crystal  system  functional  remark  result
BuOH adsorbed on α-cristobalite SiO2(101) with 4.9 single silanols per nm²  coverage 0.61 per nm², intact  RPBE-D3//r2SCAN+rVV10  the same calculation in r2SCAN+rVV10 missed its lab check  energy of adsorption, negative when adsorption is favorable -0.85 eV
CH3F adsorbate on a hydroxylated monoclinic HfO2(-111) surface with terminal and bridging OH coverages of 2.3 and 2.3 per nm², respectively  coverage 0.76 per nm², intact  RPBE-D3//r2SCAN+rVV10  not checked against measurements  energy of adsorption, negative when adsorption is favorable -0.53 eV
SiCl4 on amorphous Al2O3 with 7.2 OH/nm²  coverage 0.90 per nm², intact  HSE06-D3//r2SCAN+rVV10  not checked against measurements; one small patch, and a learned potential made the glass; the surface is metastable, as it has a lower form; a bond of the surface opens  energy of adsorption, negative when adsorption is favorable -0.99 eV
Mo(CO)6 on the (100)-(2×1) face of diamond with one H per dimer atom  coverage 0.99 per nm², intact  rev-vdW-DF2//r2SCAN+rVV10  not checked against measurements  energy of adsorption, negative when adsorption is favorable -0.29 eV
W(NtBu)2(NMe2)2 adsorbed on bare Ru(0001)  coverage 0.63 per nm², intact  r2SCAN+rVV10  this method missed its lab check; partly dissociated, with a bond stretched by over 18%; at best metastable, as a reacted form is lower in r2SCAN+rVV10  energy of adsorption, negative when adsorption is favorable -4.06 eV
adsorbed CH3CHNCH3 on Al/Rh-terminated RhAl(110)  -  RPBE//rev-vdW-DF2  the same calculation in rev-vdW-DF2 missed its lab check  E_ad (negative = bound) 0.05 eV; ΔE_f (vs. CH4(g), NH3(g), H2(g)) 3.86 eV
atomic O adsorbed on bare Ge(111), with adatoms and rest atoms (2×2)  coverage 0.60 per nm²  r2SCAN+rVV10  this method missed its lab check  energy of adsorption, negative when adsorption is favorable -5.47 eV; adsorption energy relative to ½ O2 -2.63 eV
TiCl4 on unterminated 4H-SiC(11-20)  coverage 0.93 per nm², intact  ωB97M-V//r2SCAN+rVV10  the same calculation in r2SCAN+rVV10 missed its lab check  energy of adsorption, negative when adsorption is favorable -3.16 eV
H2O on clean Si(100)-p(2×2) with buckled dimers  coverage 0.85 per nm², intact  CCSD(T)-corrected RPA+rSE//r2SCAN+rVV10  this method missed its lab check  energy of adsorption, negative when adsorption is favorable -0.88 eV
benzene adsorbed on bare Ir(111)  coverage 0.98 per nm², intact  rev-vdW-DF2  the same calculation in r2SCAN+rVV10 missed its lab check  energy of adsorption, negative when adsorption is favorable -2.06 eV
H2S on a 2×2 InP(100) surface terminated in P dimers, one H per dimer  coverage 0.72 per nm², intact  r2SCAN+rVV10  not checked against measurements  energy of adsorption, negative when adsorption is favorable -0.38 eV
trimethyl(pyrrolidino)silane adsorbed on hydroxylated monoclinic ZrO2(-111), with 4.5 bridging OH per nm²  coverage 0.75 per nm², intact  HSE06-D3//r2SCAN+rVV10  not checked against measurements  energy of adsorption, negative when adsorption is favorable -1.21 eV
MoOF4 adsorbed on Mo(110) precovered with 23.2 B per nm²  1.12 nm² cell  rev-vdW-DF2  this method missed its lab check on clean surfaces  E_ad (negative = bound) -0.43 eV
HBr adsorbed on amorphous Si3N4 with 4.3 NH2 and 4.3 NH per nm²  coverage 0.86 per nm², intact  r2SCAN+rVV10 in VASP  not checked against measurements; one small patch, and a learned potential made the glass; the surface is metastable, as it has a lower form; at best metastable, as a reacted form is lower in r2SCAN+rVV10  energy of adsorption, negative when adsorption is favorable -0.34 eV
InEt3 adsorbed on amorphous InGaZnO4 with 6.9 OH per nm²  coverage 0.86 per nm², intact  rev-vdW-DF2//r2SCAN+rVV10  not checked against measurements; one small patch, and a learned potential made the glass; the surface is metastable, as it has a lower form  energy of adsorption, negative when adsorption is favorable -1.24 eV
(CH3)3CNH2 adsorbed on Mo/Si-terminated tetragonal MoSi2(110)  -  rev-vdW-DF2  this method missed its lab check  E_ad (negative = bound) -1.37 eV; ΔE_f (vs. CH4(g), NH3(g), H2(g)) 1.23 eV